We ran PBE on Co3Bi2P2 in C2/m and found that its mean distance from the P site to its 3 nearest neighbours is 2.189 Å.

When LiPSe₂ in Cc is calculated with PBEsol, the mean distance from the P site to its 3 nearest neighbours is 2.325 Å.